{"formula": "ordered Sr₀.₅Ca₀.₅PdGa₂Si", "sg": "C2", "xc": "r²SCAN+SOC", "energy of formation [eV per atom]": -0.6}
{"formula": "MgNb₄O₁₀ (magnesium niobium oxide)", "sg": "P1", "case": "Zr dopant on a Nb site (ZrNb) (site 4 of 4), sublattice concentration 1/8", "xc": "DFT (PBEsol)", "calculated widest gap near the Fermi level [eV]": 2.232, "calculated gap between filled and empty levels [eV]": 0.000}
{"formula": "Ba2AuN", "sg": "R-3m", "case": "(11-20) surface, 18.0 Å film", "xc": "hybrid DFT (HSE06)", "ionization potential [eV]": 3.0}
{"formula": "ZnCu₂GeTe₄", "sg": "I4̄2m", "case": "Ir dopant on a Zn site (IrZn), sublattice concentration 1/5", "xc": "DFT (r2SCAN)", "lattice constant a [Å]": 6.022, "lattice constant c [Å]": 11.96, "mean distance from the doped site to its 4 nearest neighbours [Å]": 2.542, "change in volume per atom [%]": -0.469}